Within DFT-LDA, GaMgPd (I4mm) is found to have an E_form of -0.60 eV atom⁻¹.
Within r2SCAN+rVV10, Sn5C4Si3 (P3m1) (remark: doubtful: it includes the strain energy of another functional's geometry) is found to have an E_form of 0.50 eV atom⁻¹.
ordered Mg0.25Cd0.25Zn0.5O (P-42m) was studied in r2SCAN meta-GGA, where its E_form equals -1.79 eV atom⁻¹.
Within r2SCAN meta-GGA, zinc aluminum telluride (P4/nbm) is found to have an E_form of -0.23 eV atom⁻¹.
Cs2TiCl6 (P-3m1) was studied in PET-OMat-S (machine-learned potential), where its E_form equals -2.02 eV atom⁻¹. When Cs2TiCl6 (Fm-3m) is measured, the formation enthalpy is -1797 kJ/mol.
RuRh3 (Cmmm) was studied in PET-MAD-S 1.6 (machine-learned potential), where its E_form equals 0.05 eV atom⁻¹.
Within DFT (PBEsol), CuVZr (Imma) is found to have an E_form of -0.01 eV atom⁻¹.
Within MS-PBEl, Al2CFe2La2 (C2/m) is found to have an E_form of -0.22 eV atom⁻¹.
O2PdTl2 (Cmc2_1) was studied in r2SCAN meta-GGA, where its E_form equals -0.61 eV atom⁻¹.
Within DFT (PBEsol), KNaS (F-43m) is found to have an E_form of -1.03 eV atom⁻¹.
Within MACE-MPA-0 (machine-learned potential), BeHgSn2As4 (I-42m) is found to have an E_form of -0.07 eV atom⁻¹.
Sc3SrZn2 (P4/mmm) was studied in r2SCAN meta-GGA, where its E_form equals -0.13 eV atom⁻¹.
Within MACE-MPA-0+D3(BJ) (machine-learned potential), spinel magnesium orthogermanate is found to have an E_form of -2.58 eV atom⁻¹.
HfSiGe2O8 (Cmm2) was studied in DFT-LDA (remark: doubtful: it includes the strain energy of another functional's geometry), where its E_form equals -2.70 eV atom⁻¹.
AsCu2GeY (I4mm) was studied in r2SCAN meta-GGA, where its E_form equals -0.56 eV atom⁻¹.
Within DFT-LDA, B2KO6Sb (R-3) (remark: doubtful: it includes the strain energy of another functional's geometry) is found to have an E_form of -2.38 eV atom⁻¹.
Within DFT (PBEsol), ordered Ti0.5Zr1.5Ga (Fmm2) is found to have an E_form of -0.45 eV atom⁻¹.
Within PET-MAD-S 1.6+D3(BJ) (machine-learned potential), NaScH4 (Cmcm) (remark: doubtful: it relaxed to a cell whose proportions differ from the given one's by over 8%) is found to have an E_form of -0.26 eV atom⁻¹.
CaCuLaZn (P3m1) was studied in r2SCAN meta-GGA, where its E_form equals -0.13 eV atom⁻¹.
Within DFT (PBEsol), Ag2HgGeS2Se2 (Fmm2) is found to have an E_form of -0.20 eV atom⁻¹.
Nb3Pd2Zr5 (Amm2) was studied in DFT (PBEsol), where its E_form equals -0.13 eV atom⁻¹.
Within optPBE-vdW, Ag3CaMg2 (P4/mmm) is found to have an E_form of -0.28 eV atom⁻¹.
As5In7P2 (R3m) was studied in DFT (PBEsol), where its E_form equals -0.19 eV atom⁻¹.
Al3Li (Cmmm) was studied in MACE-MPA-0 (machine-learned potential), where its E_form equals -0.07 eV atom⁻¹.
Within vdW-DF-C09, BiCs3O9Ta2 (P-3m1) (remark: doubtful: it includes the strain energy of another functional's geometry) is found to have an E_form of -2.27 eV atom⁻¹.
SrCaHf2O6 (Imm2) was studied in HSE06 hybrid DFT (remark: doubtful: it includes the strain energy of another functional's geometry), where its E_form equals -3.54 eV atom⁻¹.
Within r2SCAN meta-GGA, Cl2O2Sr2Zn (I4/mmm) is found to have an E_form of -2.57 eV atom⁻¹.
Within r2SCAN meta-GGA, Sr2AlAu (Amm2) is found to have an E_form of -0.52 eV atom⁻¹.
Within r2SCAN meta-GGA, HgIn4SeTe2 (P2/m) is found to have an E_form of -0.34 eV atom⁻¹.
IrSc2 (I4/mmm) was studied in optPBE-vdW, where its E_form equals -0.71 eV atom⁻¹.
Within vdW-DF2, Cd2S3Zn (Cmc2_1) (remark: doubtful: it includes the strain energy of another functional's geometry) is found to have an E_form of -0.77 eV atom⁻¹.
HfN2Zn (P3m1) was studied in MS0, where its E_form equals -1.02 eV atom⁻¹.